[perturbation theory (r²SCAN)] CuIn5Te8 [P-42m]: electronic permittivity, as AMSET was given it = 10.0
[the spin-polarised Bethe-Salpeter equation (on G0W0's levels from HSE06)] double perovskite strontium copper tellurate: energy of the lowest d-d exciton by the Bethe-Salpeter equation = 1.17 eV
[r²SCAN+rVV10] NaSrHg [I4/mmm]: net moment = 0.00 μB per atom
[r²SCAN, for the best-conducting or the mean polarisation] Sr4Nb3O10 [I4/mmm]: energy of the lowest plasmon for the best-conducting or the mean polarisation = 2.06 eV
[r²SCAN] Mg2RuSn [F-43m]: net moment = 0.00 μB per atom
[Eliashberg theory (on r²SCAN's linear response, with PBEsol's spin-orbit correction)] Y5Hg4Tl [P4/mmm]: product of λ and the phonons' mean square energy in r2SCAN, with any correction for spin-orbit coupling = 50 meV², logarithmic mean energy of the phonons that couple in r2SCAN, with any correction for spin-orbit coupling = 7.2 meV
[r²SCAN+rVV10] RuAsTe [P21/c]: net moment = 0.00 μB per atom
[r²SCAN] Fe3Si (triiron silicide) [P4/mmm], (101) facet: surface energy = 2.17 J/m²
[r²SCAN] HoRh2P2 [P4/nmm]: density = 9.13 g/cm³, energy above competing phases = 67 meV/atom, states at Fermi level = 0.43 per eV per atom
[r²SCAN] Sr3Ta2O8 [I41/a]: energy of formation = -3.24 eV per atom
[HSE06] La3AgSnS7 [P63]: calculated band gap = 2.95 eV
[HSE06] LuYO2(O2) [Cm]: lattice thermal conductivity in its best direction at 300 K by the Boltzmann equation in HSE06 = 16.34 W/(m K)
[Boltzmann equation in PET-MAD, on a structure that the potential relaxed and DFT didn't] Al2SbAs [I-42d], temperature: 300: mean lattice thermal conductivity at 300 K by the Boltzmann equation in a learned potential = 32.16 W/(m K), lattice thermal conductivity in its best direction at 300 K by the Boltzmann equation in a learned potential = 32.87 W/(m K), lattice thermal conductivity in its worst direction at 300 K by the Boltzmann equation in a learned potential = 30.73 W/(m K), ratio of the best direction's lattice thermal conductivity to the worst's at 300 K by the Boltzmann equation in a learned potential = 1.07, mean lattice thermal conductivity with one isotope of each element at 300 K by the Boltzmann equation in a learned potential = 32.67 W/(m K), mean width of the phonons, as a share of their frequency, at 300 K by the Boltzmann equation in a learned potential = 0.29 %
[Boltzmann equation in r²SCAN, with Mg's mass set to 164.9] Mg3TeO6 (magnesium orthotellurate) [R-3], temperature: 300, mass of: Mg, mass: 164.9: mean lattice thermal conductivity at 300 K by the Boltzmann equation in r2SCAN, with one element's mass changed = 6.55 W/(m K), lattice thermal conductivity in its best direction at 300 K by the Boltzmann equation in r2SCAN, with one element's mass changed = 6.80 W/(m K), lattice thermal conductivity in its worst direction at 300 K by the Boltzmann equation in r2SCAN, with one element's mass changed = 6.07 W/(m K), ratio of the best direction's lattice thermal conductivity to the worst's at 300 K by the Boltzmann equation in r2SCAN, with one element's mass changed = 1.12, mean lattice thermal conductivity with one isotope of each element at 300 K by the Boltzmann equation in r2SCAN, with one element's mass changed = 6.69 W/(m K), mean width of the phonons, as a share of their frequency, at 300 K by the Boltzmann equation in r2SCAN, with one element's mass changed = 2.20 %
[r²SCAN] Heusler Fe2TiSn [Fm-3m]: density = 8.01 g/cm³, energy above competing phases = 69 meV/atom, cohesive energy = 4.43 eV/atom, states at Fermi level = 0.55 per eV per atom
[HSE06 with spin-orbit coupling where it matters, over all directions] CuPt-ordered GaAlAs2 [R3m]: mean electron mass = 0.11 electron masses